{"formula": "SrZrFe4", "sg": "F-43m, #216", "case": "under an applied pressure of 4 GPa", "xc": "DFT-r2SCAN", "magnetic moment [μB per atom]": 1.25}